Computed values

r²SCAN+rVV10 gives one H2 molecule in amorphous phase of SiO2 (transition state at a single cell's bottleneck: centre to nearest atom of the empty glass 2.25 Å, ring composition 9 Si and 9 O, shortest guest–glass separation H···O 2.18 Å) (remark: a learned potential made the glass) a highest harmonic vibrational wavenumber of the guest in the rigid glass of 4460 1/cm, a 2nd highest harmonic frequency of the guest (host atoms fixed) of 740 1/cm, a 3rd highest guest harmonic frequency in the frozen-host approximation of 490 1/cm, a harmonic wavenumber ν̃ of the 4th highest guest mode in a rigid glass matrix of 370 1/cm and a harmonic wavenumber ν̃ of the 5th highest guest mode in a rigid glass matrix of 190 1/cm.
r²SCAN+rVV10 predicts that one NH3 molecule in bridged organosilica glass (SiCOH) with 25% CH2 and 75% O bridges (simulated as Si32C16O48H32) (saddle-point configuration at the limiting constriction of one cell, centered 1.92 Å from the nearest atom of the unperturbed glass matrix, minimum contact distance 1.93 Å (H to H)) (remark: the glass is a bond-switching model; a lower path may be missing; the top is approximate, as no saddle converged) has a highest harmonic vibrational wavenumber of the guest in the rigid glass of 3550 1/cm, a 2nd highest harmonic frequency of the guest (host atoms fixed) of 3510 1/cm, a 3rd highest guest harmonic frequency in the frozen-host approximation of 3400 1/cm, a harmonic wavenumber ν̃ of the 4th highest guest mode in a rigid glass matrix of 1630 1/cm, a harmonic wavenumber ν̃ of the 5th highest guest mode in a rigid glass matrix of 1610 1/cm and a harmonic wavenumber ν̃ of the 6th highest guest mode in a rigid glass matrix of 1240 1/cm.